Simulation summary

| Crystal | Symmetry | System | Functional | Remark | Result |
|---|---|---|---|---|---|
| Mo2Sn3Si | Fmm2 | - | HSE06 hybrid DFT | - | near-Fermi-level density of states (DOS, window half-width ≈ 0.2 eV) 0.247 states/eV per atom |
| cubic cesium platinide | Fm-3m, #225 | - | MACE-MPA-0+D3(BJ) (machine-learned potential) | - | cell volume per atom 46 Å^3/atom |
| tetragonal Zr3Sc3Ru2Pd4 | I4/mmm, #139 | - | SevenNet-l3i5 (machine-learned potential) | - | min. optical phonon freq. at Γ (imag. as negative) 19.41 cm-1 |
| rhombohedral strontium nitride fluoride | R-3m, #166 | - | mBJ | - | calculated min. direct gap 3.316 eV |
| triclinic AuInTe2 | P1, #1 | (001) plane strained biaxially by +0.8% | r2SCAN meta-GGA | - | cell volume per atom 33 Å^3/atom |
| BaNi2Ga2 | I4/mmm | - | revTPSS | - | near-Fermi-level density of states (DOS, window half-width ≈ 0.2 eV) 0.650 states/eV per atom |
| trigonal KIrS2 | P-3m1, #164 | - | GGA-PBEsol | - | cell volume per atom 20 Å^3/atom |
| rhombohedral SbAsN6 | R3, #146 | - | GGA-PBEsol | - | θD from the mean sound velocity 467.6 K |
| WOF3 | Cmcm | +2.4% biaxial strain in the (100) plane, other dimensions held | r2SCAN+rVV10 | - | mean NN distance 1.909 Å; longest W–neighbour distance in the first coordination sphere 2.124 Å |
| half-Heusler NaMgP | - | - | r2SCAN0 | - | calculated band gap Eg 3.3 eV |
| tetragonal Sr2Mg2SiGe | P4mm, #99 | - | GGA-PBEsol | - | cell volume per atom 25 Å^3/atom |
| K2CdSiS4 | I-42m | - | BEEF-vdW | - | hole conductivity effective mass (directional harmonic mean) 1.800 mₑ; G_VRH 12.63 GPa; polycrystalline Young's modulus (Hill) 32.35 GPa; C11 43.51 GPa; C12 11.11 GPa |
| tetragonal Ba2V2Se2OF2 | I4/mmm, #139 | uniaxially strained by -1.5% along [100] | PBEsol+DMFT | not the ground state | largest persistent d-electron local moment in the paramagnet 2.904 Bohr magnetons; maximum short-time (τ = 0) d-shell moment 3.009 Bohr magnetons |
| MgHgZn2S4 | R3m | - | GGA-PBEsol | without LO-TO splitting | highest optical phonon frequency at Γ 376 cm-1 |
| monoclinic SnPtS2Te2 | P2/m, #10 | uniaxially strained by -3.6% along [100] | r2SCAN+D3(BJ) | without LO-TO splitting | highest optical phonon frequency at Γ 311 cm-1 |
| TaSe2 | R-3m | +1% biaxial strain in the (0001) plane | HSE06+D3(BJ) | - | min. optical phonon freq. at Γ (imag. as negative) 157.7 cm-1 |